(0001) surface of α-Al$_{2}$O$_{3}$, hydroxylated with 15.3 bridging OH per nm², reaction O-H* + B(NMe2)3 → O-B(NMe2)2* + HNMe2 (first ligand exchange), A$_{cell}$ = 1.37 nm² by r2SCAN+rVV10 (remark: charges from the smooth valence density) -> Bader partial charge q of the O reaction center in the transition state -1.53 e, Bader partial charge q of the H reaction center in the transition state 0.57 e, Bader partial charge q of the B reaction center in the transition state 2.21 e, Bader partial charge q of the N reaction center in the transition state -1.39 e